Relaxed structures from a DFT study of Rh(acac)3 adsorbed on Rh(211) precovered with 5.6 O per nm²

They can include metastable forms and reference structures, such as a clean host or a free molecule. Learned potentials proposed many of the starting structures, and made any amorphous part.

A slab (C15H21O16Rh121), relaxed in rev-vdW-DF2 with the first 60 atoms held:
173
Lattice="13.4753 0 0 -2.6951 13.2031 0 0 0 30" pbc="T T F"
Rh 6.738 0 6
Rh -0.27 1.32 6
Rh 6.199 2.641 6
Rh -0.808 3.961 6
Rh 5.66 5.281 6
Rh -1.347 6.601 6
Rh 5.121 7.922 6
Rh -1.887 9.242 6
Rh 4.582 10.562 6
Rh -2.426 11.883 6
Rh 2.156 0.44 6.778
Rh 8.624 1.76 6.778
Rh 1.617 3.081 6.778
Rh 8.085 4.401 6.778
Rh 1.078 5.721 6.778
Rh 7.546 7.042 6.778
Rh 0.539 8.362 6.778
Rh 7.007 9.682 6.778
Rh 0 11.002 6.778
Rh 6.468 12.323 6.778
Rh 11.05 0.88 7.556
Rh 4.043 2.2 7.556
Rh 10.511 3.521 7.556
Rh 3.504 4.841 7.556
Rh 9.972 6.161 7.556
Rh 2.965 7.482 7.556
Rh 9.433 8.802 7.556
Rh 2.426 10.122 7.556
Rh 8.894 11.443 7.556
Rh 1.887 12.763 7.556
Rh 0 0 8.334
Rh 6.468 1.32 8.334
Rh -0.539 2.641 8.334
Rh 5.929 3.961 8.334
Rh -1.078 5.281 8.334
Rh 5.39 6.601 8.334
Rh -1.617 7.922 8.334
Rh 4.851 9.242 8.334
Rh -2.156 10.562 8.334
Rh 4.312 11.883 8.334
Rh 8.894 0.44 9.112
Rh 1.887 1.76 9.112
Rh 8.355 3.081 9.112
Rh 1.347 4.401 9.112
Rh 7.816 5.721 9.112
Rh 0.808 7.042 9.112
Rh 7.277 8.362 9.112
Rh 0.27 9.682 9.112
Rh 6.738 11.002 9.112
Rh -0.269 12.323 9.112
Rh 4.312 0.88 9.89
Rh 10.78 2.2 9.89
Rh 3.773 3.521 9.89
Rh 10.241 4.841 9.89
Rh 3.234 6.161 9.89
Rh 9.702 7.482 9.89
Rh 2.695 8.802 9.89
Rh 9.163 10.122 9.89
Rh 2.156 11.443 9.89
Rh 8.624 12.763 9.89
Rh 6.725 0.022 10.631
Rh 13.183 1.301 10.634
Rh 5.634 5.291 10.633
Rh 12.111 6.585 10.641
Rh 4.566 10.571 10.632
Rh 11.041 11.858 10.635
Rh 6.179 2.668 10.675
Rh 12.652 3.926 10.66
Rh 5.09 7.954 10.662
Rh 11.566 9.208 10.682
Rh 2.146 0.423 11.414
Rh 8.61 1.783 11.407
Rh 1.578 3.052 11.411
Rh 8.037 4.419 11.446
Rh 1.065 5.706 11.398
Rh 7.515 7.055 11.377
Rh 0.502 8.333 11.416
Rh 6.975 9.689 11.439
Rh -0.008 10.978 11.395
Rh 6.459 12.333 11.398
Rh 2.966 7.48 12.148
Rh 11.043 0.884 12.194
Rh 4.05 2.181 12.155
Rh 10.507 3.539 12.175
Rh 3.485 4.83 12.18
Rh 9.966 6.168 12.165
Rh 9.417 8.836 12.199
Rh 2.404 10.116 12.18
Rh 8.917 11.437 12.203
Rh 1.919 12.763 12.166
Rh -1.026 5.199 12.944
Rh 5.356 6.678 12.928
Rh 4.339 11.98 12.941
Rh -2.643 13.113 12.939
Rh 6.468 1.366 13.035
Rh -2.128 10.506 13.035
Rh -0.51 2.54 13.116
Rh 5.89 4.055 13.087
Rh -1.595 7.823 13.13
Rh 4.823 9.344 13.093
Rh 8.855 0.494 13.678
Rh 1.882 1.703 13.728
Rh 8.278 3.151 13.732
Rh 1.322 4.339 13.673
Rh 7.765 5.782 13.71
Rh 0.829 6.955 13.727
Rh 7.214 8.412 13.728
Rh 0.253 9.617 13.684
Rh 6.731 11.064 13.711
Rh -0.281 12.227 13.714
Rh 4.346 0.816 14.501
Rh 9.539 7.56 14.544
Rh 10.68 2.33 14.625
Rh 3.745 3.413 14.595
Rh 10.424 5.048 14.603
Rh 3.346 6.036 14.573
Rh 2.662 8.671 14.607
Rh 9.283 10.171 14.634
Rh 2.37 11.31 14.567
Rh 8.757 12.982 14.604
O 12.411 1.5 14.837
O 4.967 4.904 14.8
O 11.32 6.817 14.847
O 3.932 10.114 14.824
O 7.702 7.16 15.184
O 9.353 3.557 15.336
O 7.853 11.383 15.265
O 0.93 12.342 15.312
O 2.891 1.9 15.431
O 1.892 7.071 15.399
H -1.175 11.053 16.015
H 4.669 12.736 15.951
H -1.664 12.792 16.102
H 7.073 1.257 16.377
C -1.71 11.812 16.597
H 10.837 9.349 16.668
C 7.371 0.274 16.767
C 9.996 10.026 16.844
C 10.354 11.422 16.875
O 9.582 12.38 17.226
H 9.694 7.437 17.303
C 8.722 0.301 17.424
H 8.738 2.427 17.517
H 7.925 7.564 17.508
H 3.926 13.147 17.506
H -1.21 11.923 17.576
O 6.559 12.35 17.569
C 8.944 9.445 17.657
C 9.276 1.531 17.823
C 8.894 7.955 17.847
H 11.851 3.282 18.273
O 8.083 10.092 18.322
C 10.433 1.723 18.589
H 10.19 3.877 18.555
Rh 8.201 12.08 18.668
C 10.927 3.121 18.852
H 8.984 7.75 18.925
O 11.163 0.804 19.115
O 9.848 11.688 19.758
H 11.181 3.238 19.914
O 6.907 11.89 20.173
C 9.777 11.418 21.009
H -1.847 10.344 21.11
C 7.289 11.591 21.358
H -1.734 12.05 21.566
C 11.114 11.151 21.652
C 8.609 11.36 21.785
H 5.417 10.768 21.987
C 6.159 11.494 22.35
H 5.653 12.468 22.42
H 11.019 10.876 22.709
H 8.739 11.115 22.837
H 6.507 11.194 23.345

A slab (C15H21O16Rh121), relaxed in rev-vdW-DF2 with the first 60 atoms held:
173
Lattice="13.4753 0 0 -2.6951 13.2031 0 0 0 30" pbc="T T F"
Rh 6.738 0 6
Rh -0.27 1.32 6
Rh 6.199 2.641 6
Rh -0.808 3.961 6
Rh 5.66 5.281 6
Rh -1.347 6.601 6
Rh 5.121 7.922 6
Rh -1.887 9.242 6
Rh 4.582 10.562 6
Rh -2.426 11.883 6
Rh 2.156 0.44 6.778
Rh 8.624 1.76 6.778
Rh 1.617 3.081 6.778
Rh 8.085 4.401 6.778
Rh 1.078 5.721 6.778
Rh 7.546 7.042 6.778
Rh 0.539 8.362 6.778
Rh 7.007 9.682 6.778
Rh 0 11.002 6.778
Rh 6.468 12.323 6.778
Rh 11.05 0.88 7.556
Rh 4.043 2.2 7.556
Rh 10.511 3.521 7.556
Rh 3.504 4.841 7.556
Rh 9.972 6.161 7.556
Rh 2.965 7.482 7.556
Rh 9.433 8.802 7.556
Rh 2.426 10.122 7.556
Rh 8.894 11.443 7.556
Rh 1.887 12.763 7.556
Rh 0 0 8.334
Rh 6.468 1.32 8.334
Rh -0.539 2.641 8.334
Rh 5.929 3.961 8.334
Rh -1.078 5.281 8.334
Rh 5.39 6.601 8.334
Rh -1.617 7.922 8.334
Rh 4.851 9.242 8.334
Rh -2.156 10.562 8.334
Rh 4.312 11.883 8.334
Rh 8.894 0.44 9.112
Rh 1.887 1.76 9.112
Rh 8.355 3.081 9.112
Rh 1.347 4.401 9.112
Rh 7.816 5.721 9.112
Rh 0.808 7.042 9.112
Rh 7.277 8.362 9.112
Rh 0.27 9.682 9.112
Rh 6.738 11.002 9.112
Rh -0.269 12.323 9.112
Rh 4.312 0.88 9.89
Rh 10.78 2.2 9.89
Rh 3.773 3.521 9.89
Rh 10.241 4.841 9.89
Rh 3.234 6.161 9.89
Rh 9.702 7.482 9.89
Rh 2.695 8.802 9.89
Rh 9.163 10.122 9.89
Rh 2.156 11.443 9.89
Rh 8.624 12.763 9.89
Rh 5.662 5.283 10.611
Rh 5.107 7.928 10.609
Rh 11.568 9.223 10.639
Rh 4.562 10.578 10.624
Rh 13.188 1.31 10.669
Rh 6.173 2.657 10.667
Rh 12.654 3.934 10.679
Rh 12.126 6.579 10.655
Rh 11.026 11.857 10.685
Rh 4.02 13.19 10.674
Rh 2.133 0.417 11.435
Rh 8.601 1.759 11.405
Rh 1.588 3.048 11.424
Rh 8.048 4.403 11.43
Rh 1.08 5.721 11.403
Rh 7.539 7.049 11.386
Rh 0.532 8.359 11.422
Rh 6.993 9.71 11.388
Rh -0.037 10.987 11.383
Rh 6.426 12.335 11.452
Rh 11.025 0.887 12.196
Rh 4.054 2.18 12.168
Rh 10.496 3.53 12.168
Rh 3.475 4.829 12.191
Rh 10.012 6.165 12.166
Rh 3.002 7.483 12.164
Rh 9.419 8.8 12.183
Rh 2.411 10.107 12.165
Rh 8.859 11.466 12.202
Rh 1.865 12.778 12.188
Rh 5.423 6.656 12.916
Rh 4.884 9.226 12.895
Rh 6.46 1.34 12.971
Rh -1.534 7.847 12.956
Rh 10.775 13.133 12.968
Rh 5.891 4.043 13.06
Rh 12.393 5.267 13.11
Rh 11.265 10.453 13.08
Rh 4.247 11.835 13.088
Rh -0.506 2.518 13.229
Rh 7.236 8.395 13.638
Rh 8.762 0.447 13.743
Rh 8.287 3.101 13.692
Rh 1.386 4.399 13.722
Rh 7.788 5.816 13.709
Rh 0.858 7.079 13.741
Rh 0.229 9.65 13.725
Rh 6.72 11.065 13.742
Rh -0.334 12.255 13.736
Rh 1.978 1.634 13.763
O -0.359 4.087 14.534
Rh 10.157 4.904 14.54
Rh 4.474 0.794 14.602
Rh 10.655 2.236 14.58
Rh 3.717 3.438 14.589
Rh 3.438 6.099 14.563
Rh 9.877 7.644 14.558
Rh 2.936 8.874 14.575
Rh 8.969 10.171 14.595
Rh 2.018 11.398 14.584
Rh 8.634 12.812 14.569
O 4.995 4.88 14.818
O 10.81 9.38 14.799
O 3.808 10.661 14.758
O 12.336 1.382 14.902
O 0.171 11.032 15.206
O 2.069 7.278 15.304
O 9.3 3.296 15.42
O 8.859 6.187 15.361
O 3.009 1.865 15.474
H 6.793 3.092 15.539
O 7.763 0.455 15.784
O 6.364 10.763 15.81
H 6.5 8.11 15.92
C 6.623 1.007 16.174
C 7.47 10.03 16.193
C 6.603 2.484 16.438
C 5.525 0.227 16.645
C 8.673 10.682 16.629
C 7.095 8.657 16.68
C 8.856 12.132 16.674
O 7.804 12.966 16.713
H 5.64 2.797 16.861
H 7.971 8.05 16.941
H 10.999 12.092 16.892
H 12.962 0.517 17.043
H 4.699 0.79 17.097
H 7.424 2.699 17.14
Rh 5.908 12.295 17.105
H 9.399 10.088 17.195
C 2.965 12.108 17.229
C 10.136 12.655 17.274
O 4.075 11.543 17.494
H 0.821 11.86 17.454
H 6.442 8.781 17.561
H 1.785 10.371 17.686
C 1.759 11.457 17.853
O 8.273 0.618 18.365
H 10.089 12.534 18.372
O 6.645 11.094 18.525
H 1.806 11.627 18.942
C 8.68 0.625 19.578
C 6.851 11.484 19.731
H 9.058 2.716 19.784
H 7.407 2.233 20.201
H 8.386 10.055 20.169
C 8.463 1.937 20.285
C 6.588 12.756 20.255
C 7.444 10.414 20.61
H 6.759 9.554 20.652
H 8.748 1.889 21.342
H 6.858 12.922 21.296
H 7.634 10.775 21.627

A slab (C15H21O16Rh121), relaxed in rev-vdW-DF2 with the first 60 atoms held:
173
Lattice="13.4753 0 0 -2.6951 13.2031 0 0 0 30" pbc="T T F"
Rh 6.738 0 6
Rh -0.27 1.32 6
Rh 6.199 2.641 6
Rh -0.808 3.961 6
Rh 5.66 5.281 6
Rh -1.347 6.601 6
Rh 5.121 7.922 6
Rh -1.887 9.242 6
Rh 4.582 10.562 6
Rh -2.426 11.883 6
Rh 2.156 0.44 6.778
Rh 8.624 1.76 6.778
Rh 1.617 3.081 6.778
Rh 8.085 4.401 6.778
Rh 1.078 5.721 6.778
Rh 7.546 7.042 6.778
Rh 0.539 8.362 6.778
Rh 7.007 9.682 6.778
Rh 0 11.002 6.778
Rh 6.468 12.323 6.778
Rh 11.05 0.88 7.556
Rh 4.043 2.2 7.556
Rh 10.511 3.521 7.556
Rh 3.504 4.841 7.556
Rh 9.972 6.161 7.556
Rh 2.965 7.482 7.556
Rh 9.433 8.802 7.556
Rh 2.426 10.122 7.556
Rh 8.894 11.443 7.556
Rh 1.887 12.763 7.556
Rh 0 0 8.334
Rh 6.468 1.32 8.334
Rh -0.539 2.641 8.334
Rh 5.929 3.961 8.334
Rh -1.078 5.281 8.334
Rh 5.39 6.601 8.334
Rh -1.617 7.922 8.334
Rh 4.851 9.242 8.334
Rh -2.156 10.562 8.334
Rh 4.312 11.883 8.334
Rh 8.894 0.44 9.112
Rh 1.887 1.76 9.112
Rh 8.355 3.081 9.112
Rh 1.347 4.401 9.112
Rh 7.816 5.721 9.112
Rh 0.808 7.042 9.112
Rh 7.277 8.362 9.112
Rh 0.27 9.682 9.112
Rh 6.738 11.002 9.112
Rh -0.269 12.323 9.112
Rh 4.312 0.88 9.89
Rh 10.78 2.2 9.89
Rh 3.773 3.521 9.89
Rh 10.241 4.841 9.89
Rh 3.234 6.161 9.89
Rh 9.702 7.482 9.89
Rh 2.695 8.802 9.89
Rh 9.163 10.122 9.89
Rh 2.156 11.443 9.89
Rh 8.624 12.763 9.89
Rh 6.178 2.652 10.637
Rh 5.637 5.306 10.637
Rh 12.11 6.572 10.638
Rh 4.558 10.575 10.634
Rh 11.037 11.857 10.63
Rh 6.712 0.032 10.663
Rh 13.19 1.28 10.675
Rh 12.66 3.918 10.662
Rh 5.087 7.954 10.691
Rh 11.578 9.203 10.651
Rh 2.139 0.413 11.409
Rh 8.586 1.766 11.442
Rh 1.595 3.049 11.414
Rh 8.065 4.413 11.399
Rh 1.076 5.697 11.41
Rh 7.512 7.066 11.41
Rh 0.509 8.333 11.385
Rh 6.964 9.711 11.447
Rh -0.009 10.986 11.402
Rh 6.442 12.338 11.383
Rh 10.513 3.533 12.141
Rh 1.901 12.761 12.142
Rh 11.025 0.898 12.16
Rh 4.038 2.202 12.177
Rh 3.522 4.866 12.22
Rh 9.953 6.174 12.18
Rh 2.961 7.484 12.237
Rh 9.422 8.82 12.159
Rh 2.406 10.105 12.172
Rh 8.897 11.446 12.159
Rh 5.935 4.071 12.937
Rh -2.097 10.459 12.94
Rh 4.31 11.974 12.939
Rh -1.036 5.175 12.962
Rh -2.614 13.046 13.05
Rh 6.46 1.426 13.099
Rh -0.505 2.508 13.118
Rh 5.373 6.671 13.05
Rh 11.874 7.822 13.079
Rh 4.81 9.354 13.077
Rh 1.927 1.685 13.691
Rh 8.348 3.17 13.706
Rh 1.302 4.31 13.721
Rh 7.75 5.794 13.681
Rh 0.817 7.008 13.66
Rh 7.191 8.442 13.736
Rh 0.26 9.594 13.666
Rh 6.766 11.117 13.743
Rh -0.215 12.217 13.733
Rh 8.856 0.517 13.751
Rh 2.29 11.325 14.521
Rh 4.306 0.717 14.627
Rh 10.738 2.429 14.621
Rh 4.022 3.336 14.593
Rh 10.285 5.062 14.579
Rh 3.193 6.108 14.58
Rh 9.616 7.64 14.583
Rh 9.327 10.333 14.611
Rh 8.577 12.978 14.609
Rh 2.613 8.654 14.717
O 3.934 10.2 14.71
O 5.594 2.149 14.849
O 11.314 6.732 14.805
O 10.305 12.014 14.787
O 12.409 1.572 14.881
O 2.526 4.33 15.244
O 6.734 12.495 15.205
O 8.273 8.823 15.337
O 9.336 3.533 15.386
O 0.83 12.316 15.418
H -0.125 6.765 15.871
H 7.23 5.627 15.999
H -0.295 8.514 16.239
H 6.829 3.927 16.338
C 0.222 7.586 16.523
C 1.72 7.727 16.485
O 2.388 6.548 16.589
C 7.139 4.874 16.811
H 4.843 10.573 16.791
C 2.341 8.957 16.868
H 1.689 9.835 16.933
H 0.993 2.602 17.02
O 4.997 5.711 17.217
H 8.116 4.732 17.282
H -0.076 7.312 17.549
C 3.579 9.089 17.626
C 4.236 10.429 17.703
H 3.493 11.239 17.709
C 6.087 5.32 17.773
H 2.281 1.934 18.043
C 1.375 2.553 18.055
O 2.888 4.337 18.213
Rh 3.421 6.248 18.311
O 4.124 8.147 18.265
C 1.702 3.951 18.505
H 4.886 10.486 18.584
H 0.603 2.088 18.679
C 0.725 4.717 19.169
C 6.352 5.256 19.151
O 1.807 6.854 19.346
H -0.21 4.208 19.4
H 7.347 4.913 19.429
C 0.834 6.048 19.591
H -0.55 7.641 20
O 4.268 5.968 20.095
C 5.481 5.564 20.204
C -0.271 6.66 20.413
H -1.156 6.015 20.458
H 0.097 6.835 21.436
C 5.953 5.435 21.629
H 6.958 5.006 21.691
H 5.954 6.429 22.102
H 5.249 4.807 22.194

A slab (C15H21O16Rh121), relaxed in rev-vdW-DF2 with the first 60 atoms held:
173
Lattice="13.4753 0 0 -2.6951 13.2031 0 0 0 30" pbc="T T F"
Rh 6.738 0 6
Rh -0.27 1.32 6
Rh 6.199 2.641 6
Rh -0.808 3.961 6
Rh 5.66 5.281 6
Rh -1.347 6.601 6
Rh 5.121 7.922 6
Rh -1.887 9.242 6
Rh 4.582 10.562 6
Rh -2.426 11.883 6
Rh 2.156 0.44 6.778
Rh 8.624 1.76 6.778
Rh 1.617 3.081 6.778
Rh 8.085 4.401 6.778
Rh 1.078 5.721 6.778
Rh 7.546 7.042 6.778
Rh 0.539 8.362 6.778
Rh 7.007 9.682 6.778
Rh 0 11.002 6.778
Rh 6.468 12.323 6.778
Rh 11.05 0.88 7.556
Rh 4.043 2.2 7.556
Rh 10.511 3.521 7.556
Rh 3.504 4.841 7.556
Rh 9.972 6.161 7.556
Rh 2.965 7.482 7.556
Rh 9.433 8.802 7.556
Rh 2.426 10.122 7.556
Rh 8.894 11.443 7.556
Rh 1.887 12.763 7.556
Rh 0 0 8.334
Rh 6.468 1.32 8.334
Rh -0.539 2.641 8.334
Rh 5.929 3.961 8.334
Rh -1.078 5.281 8.334
Rh 5.39 6.601 8.334
Rh -1.617 7.922 8.334
Rh 4.851 9.242 8.334
Rh -2.156 10.562 8.334
Rh 4.312 11.883 8.334
Rh 8.894 0.44 9.112
Rh 1.887 1.76 9.112
Rh 8.355 3.081 9.112
Rh 1.347 4.401 9.112
Rh 7.816 5.721 9.112
Rh 0.808 7.042 9.112
Rh 7.277 8.362 9.112
Rh 0.27 9.682 9.112
Rh 6.738 11.002 9.112
Rh -0.269 12.323 9.112
Rh 4.312 0.88 9.89
Rh 10.78 2.2 9.89
Rh 3.773 3.521 9.89
Rh 10.241 4.841 9.89
Rh 3.234 6.161 9.89
Rh 9.702 7.482 9.89
Rh 2.695 8.802 9.89
Rh 9.163 10.122 9.89
Rh 2.156 11.443 9.89
Rh 8.624 12.763 9.89
Rh 6.724 0.018 10.636
Rh 13.186 1.3 10.632
Rh 5.634 5.293 10.633
Rh 12.105 6.585 10.649
Rh 4.564 10.571 10.637
Rh 11.046 11.859 10.63
Rh 6.177 2.668 10.68
Rh 12.649 3.93 10.665
Rh 5.093 7.954 10.665
Rh 11.567 9.207 10.675
Rh 2.145 0.422 11.417
Rh 8.605 1.781 11.404
Rh 1.58 3.054 11.408
Rh 8.041 4.428 11.432
Rh 1.063 5.708 11.402
Rh 7.522 7.054 11.385
Rh 0.502 8.335 11.42
Rh -0.005 10.978 11.398
Rh 6.455 12.329 11.401
Rh 6.966 9.691 11.453
Rh 8.919 11.446 12.143
Rh 11.039 0.881 12.182
Rh 4.047 2.179 12.157
Rh 10.499 3.544 12.181
Rh 3.485 4.828 12.178
Rh 9.974 6.139 12.21
Rh 2.971 7.48 12.15
Rh 9.418 8.821 12.188
Rh 2.407 10.114 12.184
Rh 1.916 12.763 12.172
Rh 5.363 6.678 12.928
Rh -2.647 13.111 12.945
Rh 6.457 1.354 13.042
Rh -1.032 5.203 12.962
Rh -2.13 10.502 13.022
Rh 4.344 11.976 12.951
Rh -0.511 2.545 13.082
Rh 5.896 4.059 13.079
Rh -1.587 7.826 13.119
Rh 4.832 9.347 13.101
Rh 8.844 0.497 13.678
Rh 1.879 1.703 13.727
Rh 8.258 3.145 13.707
Rh 1.325 4.341 13.678
Rh 7.797 5.779 13.73
Rh 0.836 6.962 13.731
Rh 7.221 8.402 13.732
Rh 0.252 9.623 13.694
Rh 6.759 11.087 13.738
Rh -0.299 12.226 13.724
Rh 4.336 0.813 14.511
Rh 10.693 2.305 14.542
Rh 9.197 10.182 14.461
Rh 3.753 3.416 14.591
Rh 3.359 6.042 14.575
Rh 9.559 7.575 14.577
Rh 2.67 8.684 14.604
Rh 2.36 11.322 14.575
Rh 8.732 12.941 14.584
O 12.411 1.444 14.826
O 4.98 4.904 14.795
Rh 10.571 5.115 14.85
O 3.929 10.135 14.827
O 11.376 6.975 14.882
O 9.382 3.544 15.246
O 7.73 7.174 15.208
O 0.894 12.342 15.314
O 2.885 1.913 15.432
O 1.912 7.081 15.393
O 7.908 11.358 15.368
H -2.28 11.184 15.825
H 0.778 4.46 15.888
H -0.413 3.163 16.293
C 0.043 4.096 16.641
C -1.866 11.376 16.834
H -1.232 12.269 16.792
C -0.945 5.18 16.945
C 11.123 4.856 17.029
H 10.907 3.784 17.059
O -0.45 6.326 17.153
H 8.582 4.166 17.348
H 8.018 5.862 17.28
O -1.825 9.083 17.307
C -1.129 10.162 17.32
H 10.752 11.554 17.503
H 0.631 3.911 17.555
H 0.687 11.238 17.554
C 10.11 5.675 17.668
C 8.702 5.162 17.786
C 0.203 10.283 17.752
H 3.003 8.871 17.952
O 10.313 6.81 18.194
C 0.969 9.309 18.408
H 2.731 10.574 18.411
Rh -1.314 7.554 18.493
C 2.44 9.539 18.626
H 8.426 5.147 18.852
O 0.54 8.19 18.873
O -0.947 5.994 19.71
H 2.719 9.274 19.655
O 11.43 8.752 19.915
C 12.243 6.032 20.959
C 11.312 8.365 21.13
H 12.058 3.915 21.23
H 0.182 4.568 21.616
C -0.897 4.763 21.7
C 11.674 7.111 21.652
H 9.7 9.655 21.687
C 10.712 9.406 22.04
H 11.309 10.327 21.985
H 11.499 6.964 22.716
H 12.302 4.815 22.759
H 10.659 9.066 23.08

A slab (C15H21O16Rh121), relaxed in rev-vdW-DF2 with the first 60 atoms held:
173
Lattice="13.4753 0 0 -2.6951 13.2031 0 0 0 30" pbc="T T F"
Rh 6.738 0 6
Rh -0.27 1.32 6
Rh 6.199 2.641 6
Rh -0.808 3.961 6
Rh 5.66 5.281 6
Rh -1.347 6.601 6
Rh 5.121 7.922 6
Rh -1.887 9.242 6
Rh 4.582 10.562 6
Rh -2.426 11.883 6
Rh 2.156 0.44 6.778
Rh 8.624 1.76 6.778
Rh 1.617 3.081 6.778
Rh 8.085 4.401 6.778
Rh 1.078 5.721 6.778
Rh 7.546 7.042 6.778
Rh 0.539 8.362 6.778
Rh 7.007 9.682 6.778
Rh 0 11.002 6.778
Rh 6.468 12.323 6.778
Rh 11.05 0.88 7.556
Rh 4.043 2.2 7.556
Rh 10.511 3.521 7.556
Rh 3.504 4.841 7.556
Rh 9.972 6.161 7.556
Rh 2.965 7.482 7.556
Rh 9.433 8.802 7.556
Rh 2.426 10.122 7.556
Rh 8.894 11.443 7.556
Rh 1.887 12.763 7.556
Rh 0 0 8.334
Rh 6.468 1.32 8.334
Rh -0.539 2.641 8.334
Rh 5.929 3.961 8.334
Rh -1.078 5.281 8.334
Rh 5.39 6.601 8.334
Rh -1.617 7.922 8.334
Rh 4.851 9.242 8.334
Rh -2.156 10.562 8.334
Rh 4.312 11.883 8.334
Rh 8.894 0.44 9.112
Rh 1.887 1.76 9.112
Rh 8.355 3.081 9.112
Rh 1.347 4.401 9.112
Rh 7.816 5.721 9.112
Rh 0.808 7.042 9.112
Rh 7.277 8.362 9.112
Rh 0.27 9.682 9.112
Rh 6.738 11.002 9.112
Rh -0.269 12.323 9.112
Rh 4.312 0.88 9.89
Rh 10.78 2.2 9.89
Rh 3.773 3.521 9.89
Rh 10.241 4.841 9.89
Rh 3.234 6.161 9.89
Rh 9.702 7.482 9.89
Rh 2.695 8.802 9.89
Rh 9.163 10.122 9.89
Rh 2.156 11.443 9.89
Rh 8.624 12.763 9.89
Rh 6.725 0.019 10.637
Rh 13.187 1.299 10.636
Rh 5.633 5.292 10.634
Rh 12.112 6.587 10.637
Rh 4.563 10.572 10.637
Rh 11.047 11.858 10.632
Rh 6.176 2.667 10.682
Rh 12.654 3.926 10.656
Rh 5.09 7.954 10.666
Rh 11.568 9.209 10.68
Rh 2.147 0.422 11.418
Rh 8.606 1.783 11.407
Rh 1.58 3.053 11.413
Rh 8.036 4.419 11.447
Rh 1.067 5.706 11.398
Rh 7.513 7.055 11.38
Rh 0.503 8.336 11.416
Rh 6.965 9.696 11.45
Rh -0.006 10.98 11.399
Rh 6.454 12.331 11.405
Rh 2.967 7.48 12.148
Rh 8.918 11.45 12.143
Rh 11.036 0.887 12.187
Rh 4.048 2.182 12.169
Rh 10.506 3.541 12.165
Rh 3.484 4.825 12.181
Rh 9.966 6.162 12.163
Rh 9.415 8.824 12.185
Rh 2.405 10.116 12.186
Rh 1.915 12.764 12.171
Rh -1.029 5.199 12.936
Rh 5.357 6.678 12.931
Rh -2.644 13.11 12.949
Rh 6.461 1.363 13.044
Rh -2.132 10.501 13.038
Rh 4.341 11.979 12.956
Rh -0.513 2.542 13.101
Rh 5.893 4.061 13.09
Rh -1.596 7.819 13.126
Rh 4.828 9.348 13.1
Rh 8.84 0.498 13.681
Rh 1.877 1.699 13.726
Rh 8.285 3.15 13.73
Rh 1.323 4.338 13.681
Rh 7.775 5.793 13.729
Rh 0.83 6.96 13.718
Rh 7.212 8.406 13.73
Rh 0.243 9.614 13.686
Rh 6.758 11.087 13.742
Rh -0.306 12.217 13.737
Rh 4.339 0.787 14.516
Rh 9.2 10.181 14.46
Rh 10.691 2.301 14.582
Rh 3.752 3.407 14.635
Rh 10.417 5.037 14.594
Rh 3.352 6.034 14.586
Rh 9.556 7.586 14.567
Rh 2.667 8.674 14.602
Rh 2.351 11.315 14.577
Rh 8.731 12.933 14.581
O 12.407 1.439 14.822
O 4.972 4.902 14.794
O 11.315 6.806 14.833
O 3.921 10.129 14.821
O 7.73 7.183 15.203
O 9.387 3.522 15.333
O 0.877 12.317 15.327
O 2.884 1.881 15.412
O 1.891 7.074 15.388
O 7.916 11.348 15.371
H 0.205 4.553 15.708
H 6.472 2.084 16.096
H 6.7 3.786 16.529
C 0.025 4.584 16.811
C 6.755 2.76 16.924
H -0.309 1.981 16.965
H 12.443 4.316 16.953
H 0.217 5.612 17.142
H -0.904 12.485 17.075
H -2.638 12.931 17.073
H 7.786 2.534 17.222
C 0.608 2.248 17.488
C 0.94 3.61 17.496
C -1.706 12.97 17.652
O 4.598 3.024 17.802
C 1.398 1.183 17.958
O 2.004 4.134 17.992
C 5.784 2.603 18.057
O 2.482 1.288 18.631
H -1.828 12.407 18.589
Rh 3.174 3.074 19.217
H 7.265 1.698 19.278
C 6.225 2.019 19.256
O 3.987 4.816 19.771
H 4.102 7.466 19.861
C 5.474 1.787 20.417
O 1.677 3.115 20.541
O 4.25 2.118 20.608
C 3.41 5.59 20.611
C 4.111 6.908 20.81
H 5.164 6.73 21.068
C 1.46 4.141 21.278
C 2.229 5.315 21.325
H 7.163 0.852 21.409
C 6.108 1.085 21.59
H -0.627 3.757 21.554
H 3.639 7.516 21.59
H 5.56 0.153 21.792
H 1.885 6.091 22.006
C 0.251 4.006 22.167
H 6.019 1.715 22.487
H 0.052 4.92 22.736
H 0.406 3.171 22.865
